Calculated properties

1. Cd2 Pt3 (space group P-3m1): PBEsol (remark: without LO-TO splitting) highest-frequency Γ mode without LO–TO splitting 185 cm-1